Calculated properties

orthorhombic BaSrZr₂O₆ in Pmm2, orthorhombic, under uniaxial strain of -1% in the [010] direction / DFT-PBEsol / mean atomic volume 14.3 Å3/atom
B20 nickel monosilicide / LAK (remark: doubtful: it includes the strain energy of another functional's geometry) / E_f -0.25 eV/atom [measured: NiSi (Pnma): formation enthalpy = -20.6 kcal/mol, or -0.447 eV/atom (298 K)]
HfZrCN in P3m1, -2.4% uniaxial strain along [1-100] / optB88-vdW / near-Fermi-level density of states (DOS, window half-width ≈ 0.2 eV) 0.306 states/eV per atom / average Fermi velocity 5.238 10⁵ m/s / strain energy 9.406 meV per atom / uniaxial stress (tension positive) -10.16 GPa
wurtzite gallium phosphide, +3% (0001) biaxial strain / PBE+D2 / strain energy 21.49 meV per atom / average in-plane stress (tensile positive) 5.451 GPa